Calculations on ScMg3Ag4 (P4/mmm) with r²SCAN yield a CIELAB lightness of 84, a CIELAB red-green coordinate a* of 2, a b* (CIELAB color) of -3 and a CIELAB chroma of 3.
Calculations on Mg6NiBi2 (#189) with r²SCAN yield a CIELAB lightness of 84, a CIELAB red-green coordinate a* of 0.00, a b* (CIELAB color) of 1 and a CIELAB chroma of 1.
With r²SCAN, we obtain for TiRhPtZn (#216) a CIELAB lightness of 72, a CIELAB red-green coordinate a* of 5, a b* (CIELAB color) of -7 and a CIELAB chroma of 8.
Calculations on IrGe2 (#58) with r²SCAN yield a CIELAB lightness of 70, a CIELAB red-green coordinate a* of -1, a b* (CIELAB color) of -1 and a CIELAB chroma of 1.
With r²SCAN, we obtain for CuAuZn2 (#139) a CIELAB lightness of 83, a CIELAB red-green coordinate a* of 6, a b* (CIELAB color) of 4 and a CIELAB chroma of 8.
With r2SCAN+rVV10, we obtain for La6P2TeS3 (#12) a CIELAB lightness of 46, a CIELAB red-green coordinate a* of -10, a b* (CIELAB color) of -18 and a CIELAB chroma of 20.
With r²SCAN, we obtain for Ba2Ag4AuZn3 (#115) a CIELAB lightness of 88, a CIELAB red-green coordinate a* of -4, a b* (CIELAB color) of 2 and a CIELAB chroma of 4.
Calculations on Y4PTe2Se (#10) with r2SCAN+rVV10 yield a CIELAB lightness of 58, a CIELAB red-green coordinate a* of 4, a b* (CIELAB color) of 6 and a CIELAB chroma of 7.
Calculations on Hf3B3C (#63) with r²SCAN yield a CIELAB lightness of 74, a CIELAB red-green coordinate a* of 0.00, a b* (CIELAB color) of -1 and a CIELAB chroma of 1.
Calculations on NbNi2Pd3 (#65) with r²SCAN yield a CIELAB lightness of 83, a CIELAB red-green coordinate a* of -3, a b* (CIELAB color) of -2 and a CIELAB chroma of 3.
With r²SCAN, we obtain for Pd4Cu5Ge (#2) a CIELAB lightness of 83, a CIELAB red-green coordinate a* of 0.00, a b* (CIELAB color) of 6 and a CIELAB chroma of 6.
Calculations on PuRu3C (#221) with r²SCAN yield a CIELAB lightness of 78, a CIELAB red-green coordinate a* of 0.00, a b* (CIELAB color) of 6 and a CIELAB chroma of 6.